compound & case & functional & remark & magnetic moment on Mg at the transition state for the lowest-energy-barrier hop [μB] & minimum Mg–neighbour separation at the saddle point of the most facile hop [Å] \\
\hline
Mg atom dissolved interstitially in amorphous Ti37Al27C36 & inserted into the largest voids, then relaxed, average over sites & DFT (r2SCAN) & a learned potential made the glass & 0.0 & 2.29 \\